Simulation summary

Q: What does PET-OMat-S (machine-learned potential) give for CuAgAl₂S₃Te in P1 (P1 atomic arrangement with 50% mixed pairs)?
A: The energy relative to the P1 order with 67% unlike pairs is 45.19 meV/atom.

Task: estimate the PBE0+SOC result for MgIn₂SeSTe₂ in Pc (remark: doubtful: it includes the strain energy of another functional's geometry).
Answer: energy relative to the P1 order with 67% unlike pairs 12.84 meV/atom